Computed values

AlMo2 (P-3m1) by r2SCAN -> interband ε2 (0.5 eV) 30, interband ε2 (0.75 eV) 18, interband ε2 (1 eV) 18, interband ε2 (1.25 eV) 22, interband ε2 (1.5 eV) 19, interband ε2 (2 eV) 23
CeCr4Se8 (R-3m) by HSE06 -> theoretical band gap 0.00 eV
Cl6Mg2Sn (P-31m), 119Sn Mössbauer spectrum by r²SCAN+rVV10 -> isomer shift against CaSnO3 or SnO2 (Sn) 4.42 mm/s, quadrupole splitting (Sn) 0.07 mm/s, field gradient Vzz (Sn) -0.87 ×10²¹ V/m², field gradient's asymmetry (Sn) 0.00
O24P6Sb2Ti3V (R3) by r²SCAN+U -> electrons per atom (filled shells, Sb 5p) 1.3, band centre from the valence band top (filled shells, Sb 5p) -7.23 eV, electrons per atom (filled shells, P 3p) 1.0, band centre from the valence band top (filled shells, P 3p) -8.15 eV, electrons per atom (filled shells, O 2p) 4.9, band centre from the valence band top (filled shells, O 2p) -6.03 eV
ScHfRuRh (F-43m) by r2SCAN -> bulk modulus 179 GPa
Fr2PbS2 (P21/c) by r²SCAN+rVV10 -> electrons per atom (filled shells, Pb 6s) 1.8, band centre from the valence band top (filled shells, Pb 6s) -7.21 eV, electrons per atom (filled shells, Pb 6p) 1.9, electrons per atom (filled shells, S 3p) 5.0, band centre from the valence band top (filled shells, S 3p) -1.35 eV
AlHfNb (Imma) by r2SCAN -> permittivity at 633 nm (ε1) -2.0, permittivity at 633 nm (ε2) 24
ordered Cs0.5Na0.5BCl4 (P-3) by r²SCAN + SOC -> valence spin splitting 0.00 meV, valence spin splitting coefficient α 0.00 eV Å, conduction spin splitting 0.00 meV, conduction spin splitting coefficient α 0.00 eV Å